Calculated properties

1. amorphous Ga2O3 (a-Ga2O3), Ga atom (bonded to 4 O; 2.64 Å from the defect) at interstitial H (charge -1; as a hydroxyl; nearest metals Ga at 2.5 Å, Ga at 2.6 Å, Ga at 2.6 Å, Ga at 2.7 Å and Ga at 3.0 Å): DFT-r2SCAN (remark: not checked against measurements; a learned potential made the glass; metals trap two of the electrons, and in HSE06 such forms are almost never as stable as charge +1; without the cell's charged background, about 0.2 eV higher per unit of positive charge; with the core hole its sign may differ) initial-state Ga 1s binding-energy shift (relative to its element's mean in the defect-free film) -0.49 eV, initial-state Ga 1s binding-energy shift (relative to the same atom without the defect) -0.42 eV
2. amorphous InGaZnO4 (cooled at 3 K/ps), Ga atom (bonded to 5 O; 2.11 Å from the defect) at an O vacancy holding two H (charge +2; as one H on metal and a hydroxyl; the missing O was bonded to 3 Ga; nearest metals Ga at 1.6 Å, Ga at 2.1 Å, Ga at 2.7 Å, Ga at 2.9 Å and In at 3.4 Å): DFT-r2SCAN (remark: not checked against measurements; a learned potential made the glass; includes a lasting rearrangement of the glass; without the cell's charged background, about 0.2 eV higher per unit of positive charge; with the core hole its sign may differ) initial-state Ga 1s binding-energy shift (relative to its element's mean in the defect-free film) 0.32 eV, initial-state Ga 1s binding-energy shift (relative to the same atom without the defect) 0.24 eV
3. amorphous 4:1:1 indium-gallium-zinc oxide, Ga atom (neighbours O at 1.83, 1.83, 1.84 and 1.92 Å; nearest metal In at 2.93 Å), defect-free quenched configuration #4: DFT-r2SCAN (remark: not checked against measurements; a learned potential made the glass) initial-state Ga 1s binding-energy shift (relative to its element's mean in the defect-free film) 0.15 eV